monoclinic Sn4Rh5CoZr4 (Pm) by hybrid DFT (HSE06) (remark: doubtful: the average over energy may be far from the value at the Fermi level itself, and can even change the other way) => near-Fermi-level density of states (DOS, window half-width ≈ 0.4 eV) 0.231 states/eV per atom
tetragonal Fe2Y2O5 (P4_2/m) by DFT (r2SCAN) => near-Fermi-level density of states (DOS, window half-width ≈ 0.4 eV) 0.247 states/eV per atom, electron spin polarization in an energy window around EF -66.34 %, maximum atom-resolved spin moment 3.514 μB
Mg4La4BiSb3O2 (Amm2) by DFT (LDA) => near-Fermi-level density of states (DOS, window half-width ≈ 0.4 eV) 0.442 states/eV per atom
monoclinic AlSnGaNi2 (P2/m) by mBEEF => near-Fermi-level density of states (DOS, window half-width ≈ 0.4 eV) 0.244 states/eV per atom
trigonal Sn2Ta2S7Se (P3m1) by rVV10 => near-Fermi-level density of states (DOS, window half-width ≈ 0.4 eV) 0.349 states/eV per atom, Voigt–Reuss–Hill shear modulus 24.01 GPa, VRH Young's modulus 60.31 GPa, elastic tensor component C11 129.3 GPa, elastic tensor component C12 36.22 GPa, elastic tensor component C13 14.87 GPa
cubic Ni2GeSe4 (Fd-3m) by WC => near-Fermi-level density of states (DOS, window half-width ≈ 0.4 eV) 0.637 states/eV per atom
Fe6AlSnC2 (I4/mmm) by DFT-PBEsol => near-Fermi-level density of states (DOS, window half-width ≈ 0.4 eV) 1.159 states/eV per atom, electron spin polarization in an energy window around EF -12.51 %, maximum atom-resolved spin moment 0.150 μB
WV2CN2 (I4/mmm) by DFT (r2SCAN) => near-Fermi-level density of states (DOS, window half-width ≈ 0.4 eV) 0.768 states/eV per atom